With r2SCAN, we obtain for the nickel rhodium sulfide Ni2RhS4 (space group Imma, orthorhombic) a formation energy of -0.54 eV/atom.